Calculated properties

* Ga7N3Sb2As2 (space group P1, triclinic): DFT-PBEsol reflectance at 589 nm 41.28 %, real part of the complex refractive index at 589 nm 3.971, optical constant k at λ = 589 nm 1.530, real part of the complex refractive index at 193 nm 1.467, optical constant k at λ = 193 nm 2.323
* ZnIn2SnSb4 (zinc indium tin antimonide) (space group Pmm2, orthorhombic): DFT (r2SCAN) reflectance at 589 nm 39.38 %, real part of the complex refractive index at 589 nm 3.737, optical constant k at λ = 589 nm 1.489, real part of the complex refractive index at 193 nm 0.797, optical constant k at λ = 193 nm 2.106
* Fe3Ge (iron germanide) (space group Pm-3n, cubic): DFT (r2SCAN) reflectance at 589 nm 61.96 %, real part of the complex refractive index at 589 nm 3.493, optical constant k at λ = 589 nm 4.068, real part of the complex refractive index at 193 nm 1.919, optical constant k at λ = 193 nm 1.957
* Mn5MoSi2 (manganese molybdenum silicide) (space group P-4m2, tetragonal): DFT (r2SCAN) (remark: doubtful) reflectance at 589 nm 59.12 %, real part of the complex refractive index at 589 nm 3.660, optical constant k at λ = 589 nm 3.754, real part of the complex refractive index at 193 nm 1.619, optical constant k at λ = 193 nm 2.154
* Sn4O4TeS3 (space group I4mm, tetragonal): r2SCAN+D3(BJ) reflectance at 589 nm 37.29 %, real part of the complex refractive index at 589 nm 2.758, optical constant k at λ = 589 nm 1.862, real part of the complex refractive index at 193 nm 2.414, optical constant k at λ = 193 nm 1.629
* intermetallic TaMnNi5Rh (space group Pmmm, orthorhombic): DFT-PBEsol reflectance at 589 nm 64.39 %, real part of the complex refractive index at 589 nm 4.292, optical constant k at λ = 589 nm 4.495, real part of the complex refractive index at 193 nm 1.060, optical constant k at λ = 193 nm 2.180
* Hf2ZrN2 (hafnium zirconium nitride) (space group R3m, rhombohedral), external pressure of 5 GPa: r2SCAN-L reflectance at 589 nm 50.61 %, real part of the complex refractive index at 589 nm 2.794, optical constant k at λ = 589 nm 2.869, real part of the complex refractive index at 193 nm 2.331, optical constant k at λ = 193 nm 1.922
* InB3NP3 (space group Pm, monoclinic), external pressure of 9 GPa: DFT-PBEsol reflectance at 589 nm 42.97 %, real part of the complex refractive index at 193 nm 1.625, optical constant k at λ = 193 nm 2.350
* bcc Cr: DFT (r2SCAN) reflectance at 589 nm 62.19 %, real part of the complex refractive index at 589 nm 5.026, real part of the complex refractive index at 193 nm 0.515 [measured: refractive index = 3.1 (at 630 nm)]
* trigonal Se (space group P3121): DFT (LDA) reflectance at 589 nm 35.52 %, real part of the complex refractive index at 589 nm 3.865, optical constant k at λ = 589 nm 0.554, real part of the complex refractive index at 193 nm 2.358, optical constant k at λ = 193 nm 1.274 [measured: refractive index = 3 (trigonal, middle principal value)]
* intermetallic Zr5Cu3 (space group P4/mmm, tetragonal), +1.5% (001) biaxial strain, out-of-plane dimension fixed: DFT (r2SCAN) reflectance at 589 nm 56.09 %, real part of the complex refractive index at 589 nm 3.114, optical constant k at λ = 589 nm 3.383, real part of the complex refractive index at 193 nm 1.238, optical constant k at λ = 193 nm 1.916
* Ti4FeC2N3 (space group R3m): DFT-PBEsol reflectance at 589 nm 49.65 %, real part of the complex refractive index at 589 nm 3.445, optical constant k at λ = 589 nm 2.759, real part of the complex refractive index at 193 nm 1.921, optical constant k at λ = 193 nm 2.112
* intermetallic YAu2SnAl (space group P4/nmm, tetragonal): DFT-PBEsol (remark: doubtful) reflectance at 589 nm 53.30 %, optical constant k at λ = 589 nm 3.123
* Pb3HgTe4 (lead mercury telluride) (space group P4/mmm, tetragonal), external pressure of 2 GPa: SCAN reflectance at 589 nm 64.11 %, real part of the complex refractive index at 193 nm 1.296, optical constant k at λ = 193 nm 1.268
* CdNbO3 (cadmium niobium oxide) (space group R-3, rhombohedral): DFT-PBEsol reflectance at 589 nm 19.88 %, real part of the complex refractive index at 589 nm 2.027, optical constant k at λ = 589 nm 0.978, real part of the complex refractive index at 193 nm 1.723, optical constant k at λ = 193 nm 1.179
* Y4PSe2Te (space group P2/m, monoclinic): DFT (r2SCAN) reflectance at 589 nm 30.38 %, real part of the complex refractive index at 589 nm 1.402, optical constant k at λ = 589 nm 1.512, real part of the complex refractive index at 193 nm 2.042, optical constant k at λ = 193 nm 1.915